Calculated properties

La3ZnN (R-3c), (11-20) surface, 14.1 Å film
functional: SCAN+rVV10
electron work function: 2.35 eV

LaNi$_2$Si$_2$(100) surface (P4/nmm), thickness t = 8.1 Å
functional: MS1
calculated electronic band gap: 0.00 eV

Pd$_3$Te$_2$Se$_2$ (Cm)
functional: r²SCAN
DOS near E$_F$ (about ±0.4 eV): 0.484 states/eV per atom
VRH shear modulus G: 23.10 GPa
Hill-averaged Young's modulus: 63.18 GPa
formation energy referenced to the C2/m phases of Pd$_3$Te$_4$ and Pd$_3$Se$_4$: 7.507 meV/atom
Poisson's ratio (Hill): 0.368
longitudinal wave speed c$_L$ in a polycrystal: 3.706 km/s

ZrSnS$_2$Te$_2$ (Pm), two-dimensional crystal, 1-layer slab
functional: LDA
DOS near E$_F$ (about ±0.2 eV): 0.250 states/eV per atom

MgCd2Zn3Te6 (Pm)
functional: r²SCAN
lattice parameter a: 7.738 angstrom
unit-cell parameter b: 4.456 angstrom
unit-cell edge length c: 10.99 angstrom

YNi$_2$Zn$_3$ (P6/mmm), Hf dopant on an Y site (HfY), 1 out of 6
functional: r²SCAN
DOS near E$_F$ (about ±0.4 eV): 0.568 states/eV per atom

In$_4$AlP$_5$(100) surface (I$\bar{4}$m2), thickness t = 6.1 Å
functional: HSEsol
ionization potential (IP): 5.68 eV

Ba$_2$CaMoO$_6$(010) surface (C2/m), thickness t = 5.9 Å
functional: HLE17
electron affinity (EA): 3.61 eV

Nb$_2$Fe(100) surface (I4/mmm), thickness t = 6.2 Å
functional: r²SCAN
mean nearest-neighbour (NN) spacing: 2.606 angstrom
slab thickness d between the centres of the outermost atoms: 4.531 angstrom
minimum atomic pair distance r$_{min}$: 2.566 angstrom

C40 NbSi2 (P6422), (11-20) surface, 6.4 Å film
functional: LDA
remark: doubtful: it includes the strain energy of another functional's geometry
surface energy per unit area: 2.43 J m-2

K$_8$NaLi$_3$P$_4$ (Imm2)
functional: r²SCAN
calculated electronic band gap: 0.96 eV

Ba$_2$CuP$_2$O$_8$, (001)-oriented film, thickness t ≈ 13 Å
functional: GGA-PBEsol
remark: not the ground state
maximum atom-resolved spin moment: 0.616 μ_B